## In2Ga3P3S3 (Pm), neutral Ga vacancy (next to 3 P and 1 S), 33-atom cell
r2SCAN+D4 results
remark: doubtful
net spin moment of the cell: 0.333 μB
largest spin moment on one atom: 0.148 μB

## Cs₄O₄Rh(1 0 0) surface (I4/m), 4.3 Å film
DFT (PBEsol) results
remark: not the ground state
electron affinity: 1.5 eV

## BiGaLaSb (C222₁)
DFT (PBEsol) results
lowest optical phonon at the zone centre (negative if imaginary): 29.90 cm⁻¹

## Mg2SiO4 (Cmc21), Ni substituting for Si, 1 in 6
hybrid DFT (HSE06) results
calculated widest gap near the Fermi level: 3.424 eV
calculated gap between filled and empty levels: 2.714 eV
experiment: undoped Mg2SiO4 (forsterite, Pnma): band gap 8.4 eV (single crystal)

## purple plague (Al₂Au) (Fm-3m), point defect Pb_Al, 1 in 16
DFT (r2SCAN) results
density of states within about 0.4 eV of the Fermi level: 0.268 states/eV per atom

## MoS₈VW₂ (Imm2), point defect P_S (site 3 of 4), 1 in 16
DFT (LDA) results
density of states within about 0.4 eV of the Fermi level: 0.422 states/eV per atom

## Ca₂GaP₃Pt₇ (I-4m2)
HLE17 results
density of states within about 0.4 eV of the Fermi level: 0.357 states/eV per atom

## Se₃Sn₂Te (Pmn2₁)
r2SCAN+D3(BJ) results
volume: 28 Å³/atom

## TiW4CN4 (Amm2), neutral N vacancy (site 4 of 4), 50-atom cell
DFT (r2SCAN) results
mean outward shift of the defect site's first shell of neighbours: 0.035 Å
largest shift of a host atom: 0.044 Å

## Co₃Ga₂(1 1 0) surface (P4/mmm), 7.9 Å film
HSE03 results
remark: doubtful: the cells may be in different spin or electronic states, so their differences needn't come from the stated change
work function: 4.4 eV

## BCo₆Sc₂ (Fm-3m), neutral point defect Co_B, 36-atom cell
DFT (PBEsol) results
density of states within about 0.4 eV of the Fermi level: 1.043 states/eV per atom
spin polarisation near the Fermi level: -46.45 %
net spin moment of the cell: 21.22 μB
largest spin moment on one atom: 1.761 μB

## Fe3Al5 (P4/mmm), (110) surface, 4.1 Å film
hybrid DFT (HSE06) results
remark: doubtful: it includes the strain energy of another functional's geometry
surface energy: 1.0 J/m2

## GeSiTi₁₀ (C2/m)
PET-OMAD-S (machine-learned potential) results
transverse speed of sound in a polycrystal: 2.807 km/s
elastic Debye temperature: 374.3 K

## LaPd6Si4 (P-6m2)
r2SCAN+rVV10 results
density of states within about 0.4 eV of the Fermi level: 0.419 states/eV per atom

## cinnabar (HgS) (P3221), W substituting for Hg, 1 in 12
hybrid DFT (HSE06) results
remark: doubtful: it includes the strain energy of another functional's geometry
substitution energy: 2.2 eV

## rhombohedral CNi₃, point defect O_C, 1 in 8
N12 results
substitution energy: -0.7 eV